Y2AuGa3 (Fmmm) was studied in r²SCAN, where its nearest-neighbour spacing d(Ga–Ga) equals 2.47 Å, its shortest Au–Ga distance equals 2.55 Å, its shortest Y–Ga distance equals 3.13 Å and its shortest Y–Au distance equals 3.14 Å.